Simulation summary

Within DFT-r2SCAN, ScHfAl (space group I4mm) is found to have a states at Fermi level with spin-orbit coupling of 0.69 per eV per atom and a cohesive energy with spin-orbit coupling of 4.83 eV/atom. Within DFT-r2SCAN, La6PtAu2N (space group No. 14) is found to have a states at Fermi level with spin-orbit coupling of 0.78 per eV per atom. NbWMo2 (space group No. 123) was studied in DFT-r2SCAN, where its states at Fermi level with spin-orbit coupling equals 0.46 per eV per atom. Within DFT-r2SCAN, Ni2SbAs (space group No. 57) is found to have a states at Fermi level with spin-orbit coupling of 0.47 per eV per atom. Nb4SnB2As (space group P-6m2) was studied in DFT-r2SCAN, where its states at Fermi level with spin-orbit coupling equals 0.37 per eV per atom. Pd3AuZn8 (space group No. 12) was studied in DFT-r2SCAN, where its states at Fermi level with spin-orbit coupling equals 0.28 per eV per atom. Ti3Nb3Sb2 (space group No. 155) was studied in DFT-r2SCAN, where its states at Fermi level with spin-orbit coupling equals 1.17 per eV per atom. LaRhPtSn2 (space group No. 129) was studied in DFT-r2SCAN, where its states at Fermi level with spin-orbit coupling equals 0.45 per eV per atom. Ta5GaSn2 (space group No. 140) was studied in DFT-r2SCAN, where its states at Fermi level with spin-orbit coupling equals 0.47 per eV per atom. Sr2PtP2 (space group C2/m) was studied in DFT-r2SCAN, where its states at Fermi level with spin-orbit coupling equals 0.29 per eV per atom. Pt12AuSb3 (space group No. 123) was studied in DFT-r2SCAN, where its states at Fermi level with spin-orbit coupling equals 0.42 per eV per atom. Within DFT-r2SCAN, Sc4HfAg3 (space group No. 123) is found to have a states at Fermi level with spin-orbit coupling of 0.86 per eV per atom. Within DFT-r2SCAN, Bi7Cu4S12 (space group No. 12) is found to have a states at Fermi level with spin-orbit coupling of 0.16 per eV per atom. Within r²SCAN+rVV10, Ba3AuP (space group No. 11) is found to have a states at Fermi level with spin-orbit coupling of 0.58 per eV per atom. Within DFT-r2SCAN, LaAuZn2 (space group Cmcm) is found to have a states at Fermi level with spin-orbit coupling of 0.53 per eV per atom. Within DFT-r2SCAN, WMoCo6 (space group No. 187) is found to have a states at Fermi level with spin-orbit coupling of 0.66 per eV per atom.